When an In atom (neighbours O at 2.09, 2.14, 2.14, 2.19, 2.30 and 2.49 Å; nearest metal Ga at 3.25 Å; 2.03 Å from the defect) at an O vacancy (charge +2; the missing O was bonded to 2 In and 1 Ga; nearest metals In at 2.0 Å, In at 2.1 Å, Ga at 2.4 Å, In at 2.9 Å and Ga at 3.4 Å) in amorphous In-Ga-O with In:Ga = 2:1 is calculated with r2SCAN meta-GGA (remark: not checked against measurements; a learned potential made the glass; includes a lasting rearrangement of the glass; without the cell's charged background, about 0.2 eV higher per unit of positive charge; with the core hole its sign may differ), the initial-state In 1s core-level binding energy shift relative to the In average in the defect-free film is 0.11 eV and the initial-state indium 1s core-electron binding energy minus that of the same atom without the defect is 0.62 eV.
We ran r²SCAN+rVV10 on the reaction Al(CH3)3(g) → Al(CH3)2* + CH3* (dissociative adsorption) at two atoms of one trimer (bare As and bare As) on clean (2×2)-reconstructed InAs(111)B surface (surface cell area 1.92 nm²) (remark: this method missed its lab check on barriers) and found that its activation energy from the adsorbed state is 1.32 eV, its E$_{TS}$ − E(separated reactants) is 0.62 eV and its overall energy barrier (largest rise from any state to a later one) is 1.32 eV.
When P on C's site next to P on Si's site in 4H-SiC (space group P63mc) (on the hexagonal site of C and the quasi-cubic site of Si, net spin 0 μB at charge +2 and 1 μB at charge +1) is calculated with HISS (remark: one charge is never the lowest (negative U); the pair isn't bound at some charges; such values missed their lab check), the Franck–Condon relaxation energy in charge state +2 after a vertical transition from charge state +1 is 0.85 eV, the Huang–Rhys factor S for relaxation in charge state +2 from the geometry of charge state +1 is 14, the effective vibrational quantum ħΩ at charge +2 along the generalized coordinate Q between charge states +2 and +1 is 56 meV, the effective vibrational quantum ħΩ at charge +1 along the generalized coordinate Q between charge states +2 and +1 is 46 meV and the emission bandwidth at 0 K for hole capture by a center of charge +1 is 0.56 eV.
When the ligand transfer O* + BF3 → O-BF2* + F*, which hands F to a top Sn atom (originally bonded to 5 O) on bare (110) surface of rutile SnO$_{2}$ (surface unit cell of 1.29 nm²) is calculated with rev-vdW-DF2//r²SCAN+rVV10 (remark: not checked against measurements; sensitive to the slab's thickness), the energy change of reaction from isolated reactants to product, best site found is -1.42 eV.
We ran ωB97X-D3(BJ) on the transition state of the gas-phase protolysis SiH2ClF + HF → SiH2F2 + HCl (singlet path) and found that its Si···Cl separation in the bond undergoing cleavage is 2.31 Å, its Si-Cl Mayer bond order (breaking bond) is 0.77, its H···F separation in the bond undergoing cleavage is 1.01 Å, its H-F Mayer bond order (breaking bond) is 0.70, its Si···F separation in the nascent bond is 1.97 Å and its Si–F Mayer bond order (forming bond) is 0.48.
When a metal with a share of the trapped electrons at interstitial H (charge -1; with two electrons trapped on metals) in amorphous In-Ga-O with In:Ga = 1:1 is calculated with r2SCAN meta-GGA (remark: such values missed their lab check, which had only other elements; a learned potential made the glass; some sites may ionize in a larger cell; some sites aren't minima in HSE06; most sites include a lasting rearrangement of the glass; most sites are probably less stable than at charge +1), the absolute value of C_Q(¹¹⁵In), averaged over 47 In-occupied sites is 293 MHz, the lower end of the range of ¹¹⁵In C_Q magnitudes at 47 indium sites is 135 MHz, the ¹¹⁵In C_Q magnitude (max. of 47 In sites) is 474 MHz, the 1σ width of the distribution of indium-115 quadrupolar coupling (C_Q) magnitudes over 47 In sites is 81 MHz, the ¹¹⁵In C_Q magnitude (mean of the 8 sites with 3 O neighbors) is 368 MHz and the ¹¹⁵In C_Q magnitude (mean of the 26 sites with 4 O neighbors) is 277 MHz.
We ran HSE06 on r²SCAN geometries on an In atom (bonded to 5 O; 3.35 Å from the defect) at an O vacancy holding two H (charge +2; as one H on metal and a hydroxyl; the missing O was bonded to 2 Ga and 1 Zn; nearest metals Ga at 1.8 Å, Zn at 1.9 Å, Ga at 2.8 Å, Ga at 3.2 Å and In at 3.5 Å) in amorphous oxide with a metal composition of In:Ga:Zn = 10:1:1 (remark: such values missed their lab check, which had only other elements; a learned potential made the glass) and found that its C_Q(¹¹⁵In) is 273 MHz.
When an O atom (bonded to 3 Ga; 2.51 Å from the defect) at an O vacancy holding two H (charge 0; as two H on metals; the missing O was bonded to 1 In and 2 Ga; nearest metals Ga at 1.6 Å, Ga at 2.1 Å, In at 2.4 Å, Ga at 3.2 Å and Ga at 3.6 Å) in amorphous In-Ga oxide (In:Ga = 1:5) is calculated with HSE06 on r²SCAN geometries (remark: such values missed their lab check; a learned potential made the glass), the ¹⁷O quadrupolar coupling constant C_Q is 4.18 MHz.